Simulation summary

Formula  Space group  System  Method  Remark  Formation energy [eV]
Au3Ag12In  P4/mmm  neutral In-on-Ag antisite (site 4 of 5), 32-atom cell, from the pure elements  BEEF-vdW  doubtful: it includes the strain energy of another functional's geometry  -0.03
Sr₂Au₃Ga₆  P31m  neutral Au self-interstitial, 33-atom cell, from the pure elements  SevenNet-0 (machine-learned potential)  -  0.26
PbC₂N₂S₂  C2/c  neutral vacant N site, 28-atom cell, from the pure elements  r2SCAN  -  2.87
ordered In₀.₂₅Ga₀.₅Al₀.₂₅As  Pm  neutral In antisite on the Ga site (site 1 of 2), 32-atom cell, from the pure elements  PBEsol  -  0.29
Y₂Au₃Al₄Sn  P4̄m2  neutral Al antisite on the Y site, 40-atom cell, from the pure elements  PBEsol  -  3.39
ordered Cd₀.₇₅Hg₀.₂₅Se₀.₅Te₀.₅  Pm  neutral vacant Te site (next to 3 Cd and 1 Hg), 32-atom cell, from the pure elements  r2SCAN+D4  doubtful: it includes the strain energy of another functional's geometry  1.81
ordered Cd₀.₇₅Zn₀.₂₅Se  Amm2  neutral vacant Se site (next to 2 Cd and 2 Zn), 32-atom cell, from the pure elements  LDA  -  3.02
Y₂CoNiO₆  R3̄  neutral vacant Co site, 40-atom cell, from the pure elements  PBEsol  doubtful  2.07
PbCd₅S₃Te₃  Cm  neutral vacant Cd site (site 4 of 5), 36-atom cell, from the pure elements  optPBE-vdW  doubtful: it includes the strain energy of another functional's geometry  1.76
La₂CuIn₇  P4mm  neutral vacant In site (site 3 of 5), 30-atom cell, from the pure elements  SOGGA  doubtful: it includes the strain energy of another functional's geometry  0.06
Ga2BAs3  I-4m2  neutral As-on-B antisite, 54-atom cell, from the pure elements  HSE06  doubtful: it includes the strain energy of another functional's geometry  0.45
NbCoAl  Amm2  neutral Co-on-Al antisite (next to 4 Al, 2 Co and 6 Nb), 36-atom cell, from the pure elements  PBEsol  -  0.52